DFT results

r²SCAN gives GaAl5P3As3 [No. 25] an average volume per atom of 21.6 Å^3/atom.
HSE06 gives ordered Cs0.5K1.5AgAs [No. 6] an electron band mass of 0.28 m_0.
PET-OMAD-S (machine-learned potential) predicts that Be2Si2P3Sb [C2] has a heat of formation of -0.23 eV/atom.
HSE06 predicts that ordered Ba1.5Ca0.5Mg [No. 123] has a DOS within ~0.2 eV of E_F of 0.966 states/eV per atom.
rVV10 gives Zr2SnS3Se3 [No. 156] a lowest optical-branch frequency at the BZ center (negative for an imaginary mode) of 22.83 cm-1.
r²SCAN gives MgYNS [No. 123] a density of 4.024 g cm⁻³, an average nearest-neighbor distance of 2.459 Å, an a-axis length of 3.478 Å, a c-axis length of 5.436 Å and a mean distance d_avg of the 6 nearest atoms from the Y site of 2.545 Å.
PBEsol predicts that Ba2BiTaO6 [R-3] has a lowest optical-branch frequency at the BZ center (negative for an imaginary mode) of 16.65 cm-1, an average ε_∞ of 5.677, a zero-frequency electronic refractive index (directional average) of 2.383 and a birefringence Δn (n_e − n_o) of -0.029.
PET-OMat-S (machine-learned potential) gives ScCo2Sn [Fm-3m] (remark: without LO-TO splitting) a maximum zone-center phonon frequency (no LO-TO splitting) of 257 cm-1.
MS0 gives ordered Cd0.5Hg0.5S0.5Te0.5 [No. 25] an average volume per atom of 30.1 Å^3/atom.
rVV10 gives VS2 (vanadium sulfide) [No. 166] (-1.6% biaxial strain parallel to (0001)) a DOS within ~0.2 eV of E_F of 0.749 states/eV per atom, a mean Fermi speed of 3.010 10⁵ m/s, a strain energy E_s of 9.229 meV atom⁻¹ and an average in-plane stress (tensile positive) of -3.059 GPa.
SevenNet-l3i5 (machine-learned potential) gives intermetallic Ti2RhPtGa2 [No. 187] an average volume per atom of 15.4 Å^3/atom.
MACE-MPA-0 (machine-learned potential) predicts that ScHf2N2 (scandium hafnium nitride) [No. 71] (remark: without LO-TO splitting) has a maximum zone-center phonon frequency (no LO-TO splitting) of 447 cm-1.